Simulation summary

1. Hf2RuAu (P4/mmm): r²SCAN Fermi-level density of states 0.61 per eV per atom
2. Am2O2Cl (P-3m1): r²SCAN Fermi-level density of states 1.15 per eV per atom
3. Ni4GaGe3 (Cm): r²SCAN Fermi-level density of states 0.44 per eV per atom
4. MgHfSn2 (R-3m): r²SCAN Fermi-level density of states 0.36 per eV per atom
5. Au6ZnSb (C2/m): r²SCAN Fermi-level density of states 0.29 per eV per atom
6. ZrTi2AuC (P4/mmm): r²SCAN Fermi-level density of states 0.40 per eV per atom
7. Mg2Au4Ga (C2/m): r²SCAN Fermi-level density of states 0.28 per eV per atom
8. Ca2YMn3O9 (Pnma): r2SCAN+U Fermi-level density of states 0.13 per eV per atom
9. TaCoGa (P-62m): r²SCAN Fermi-level density of states 0.072 per eV per atom
10. Hf4SiC2Sb (P-6m2): r²SCAN Fermi-level density of states 0.43 per eV per atom
11. BaLaPtTe3 (Cmcm): r2SCAN+rVV10 Fermi-level density of states 0.50 per eV per atom
12. Sc2CoInC (P4/mmm): r²SCAN Fermi-level density of states 0.48 per eV per atom
13. Pt2CuAg (R3m): r²SCAN Fermi-level density of states 0.39 per eV per atom
14. Sr6Zn5In (Cmmm): r²SCAN Fermi-level density of states 0.67 per eV per atom
15. Rb3KHg2F9 (P-3m1): r²SCAN Fermi-level density of states 0.19 per eV per atom
16. CaCu5 (P6/mmm): r²SCAN Fermi-level density of states 0.38 per eV per atom
17. MnPdAu (Cm): r²SCAN Fermi-level density of states 0.31 per eV per atom
18. La6Au2Zn (Immm): r²SCAN Fermi-level density of states 1.23 per eV per atom
19. Sc2Pd3Al9 (C2/c): r²SCAN Fermi-level density of states 0.32 per eV per atom
20. YAu4Bi (P6/mmm): r²SCAN Fermi-level density of states 0.39 per eV per atom
21. Ba2Mg3Ag2 (C2/m): r²SCAN Fermi-level density of states 0.58 per eV per atom
22. La4SiTeS2 (P2/m): r2SCAN+rVV10 Fermi-level density of states 0.39 per eV per atom
23. Ti5W (P-62m): r²SCAN Fermi-level density of states 1.37 per eV per atom
24. Ba3In2Si3 (Cmcm): r²SCAN Fermi-level density of states 0.21 per eV per atom